Calculated properties

| Crystal | Symmetry | System | Method | Remark | Result |
|---|---|---|---|---|---|
| Fe5Ni | - | (010) surface slab, about 15 Å thick ({110} on the underlying cubic axes), with Mn for the outermost Fe | HSE06 | - | calculated band-gap energy 0.00 eV |
| Mo3Ta | P4/mmm | neutral vacant molybdenum site (site 4 of 4), 32-atom cell, Ta-rich | optPBE-vdW | doubtful: it includes the strain energy of another functional's geometry | energy of formation 2.95 eV |
| CoNiTe2Y6 | Pm | - | HSE12s | - | atomic volume 26.2 Å3/atom |
| CSi2 | P2/m | (010) slab, 7.7 Å film | r2SCAN | - | mean nearest-neighbor separation 1.861 Å; separation of the film's two opposite outermost atomic planes 5.873 Å; shortest nearest-neighbor distance 1.392 Å |